First-principles data

A surface W atom (bonded to H and 10 W; level with the adsorbate-free surface's top heavy atom) beside reacted B2H6 (split into BH3 (on W), BH2 (on W) and H (on W)) on adsorbate-free W(110) (adsorbed at an areal density of 0.88/nm²) was studied in RPBE ΔSCF on r2SCAN+rVV10 geometries (remark: its lab check passed, but had no case like this; other products may be lower), where its core-level W 4f7/2 binding energy (from the Fermi level, calibrated to one measured line) equals 31.19 eV and its core-level W 4f7/2 binding-energy shift (relative to the substrate's own line) equals -0.20 eV.